Calculated properties

| crystal | case | theory | remark | result |
|---|---|---|---|---|
| amorphous InGaZnO4 of low density (5.24 g/cm³) | Zn atom (bonded to 4 O at 1.91 to 2.18 Å), defect-free, quenched sample 3 | r2SCAN with semicore states | such values missed their lab check; a learned potential made the glass | QCC C_Q for Zn-67 27.7 MHz |
| a vacancy of O at the 180° domain wall on (21-30) in wurtzite ZnO | an IDB* with a kink every 2½ cells, whose step moves those kinks, charge +2, one defect per 89 Å² of wall | r2SCAN+rVV10 | not checked against measurements | intrinsic domain-wall motion barrier (no defect) for the same wall area 0.491 eV |
| pristine W(110) | reaction Hf(MeCp)2Me(OMe) → C14H19HfO* + H* (by C-H scission; Hf(MeCp)2Me(OMe) = methoxo(methyl)bis(methylcyclopentadienyl)hafnium) at a full inhibitor layer of butanal (bound by butanal → C4H7O* + ½ H2; 4.0 per nm²), cell footprint 1.48 nm², gas pressure set to 10 Pa | transition-state theory on rev-vdW-DF2//r2SCAN+rVV10 | not checked against measurements; with estimated vibrations | Arrhenius activation energy of the surface reaction starting from the adsorbed state at 250 °C 1.71 eV; log10 k_fwd (k_fwd in s⁻¹, adsorbed reactant) at 250 °C -5.8; log10 γ (γ = reaction probability per collision) at 250 °C -19.7 |
| adsorption structure of HfCl₄ on bare, non-hydroxylated m-WO₃(001) | molecular adsorbate, areal density 0.92 nm⁻² | HSE06-D3//r2SCAN+rVV10 | not checked against measurements | E_slab+ads − E_slab − E_ads,free -1.29 eV |
| cyclo[CH(SiH)CHCHCHCH]/tetragonal MoSi₂(112) (Si-terminated) | - | RPBE//rev-vdW-DF2 | the same calculation in rev-vdW-DF2 missed its lab check; the surface itself rearranges | ΔE_form with SiH₄, CH₄ and H₂ gases as the energy reference 6.36 eV |
| the reaction Ti(N(CH3)2)2(NH)Cl2* → Ti(N(CH3)2)2Cl2* + NH* on N/Ti-terminated TiN(100) | - | r2SCAN+rVV10//rev-vdW-DF2 | this method puts whole depositions too far uphill | ΔE_rxn (species adsorbed separately) 1.05 eV |
| amorphous HfO₂ with 6.7×10¹⁴ OH/cm² | reaction O-[C5H13O2Si]* + HfCp(NMe2)3 → O-Hf(C5H5)(NMe2)2* + [C5H13O2Si]NMe2* (HfCp(NMe2)3 = (cyclopentadienyl)tris(dimethylamido)hafnium) at a full inhibitor layer of trimethoxy(propyl)silane (bound by Si(nPr)(OMe)3 + H* → SiC5H13O2* + CH4O; 2.5 per nm²), less one molecule per cell,, cell footprint 1.19 nm², gas pressure set to 10 Pa | transition-state theory on HSE06-D3(BJ)//r2SCAN+rVV10 | not checked against measurements; a by-product's leaving isn't counted; a higher saddle may lie on the way; an unconfirmed saddle; one patch of a glass that a learned potential made; other bonds change too; the product can fall back, so it assumes a further step that takes 1 s; with estimated vibrations | log10 of the net rate per site in s⁻¹ at 150 °C, ignoring competing reactions -18.1; log10 of the net rate per site in s⁻¹ at 250 °C, ignoring competing reactions -17.2; log10 of the net rate per site in s⁻¹ at 350 °C, ignoring competing reactions -17.3 |
| isolated neutral N–Os atom pair | lowest-energy state found, zero impact parameter, as a function of c.m. collision energy | scalar-relativistic LDA | not checked against measurements; lacks spin-orbit coupling, which matters here | closest-approach distance at 1 eV 1.244 Å; closest-approach distance at 3 eV 1.217 Å; closest-approach distance at 10 eV 1.145 Å; closest-approach distance at 30 eV 1.024 Å; closest-approach distance at 100 eV 0.843 Å |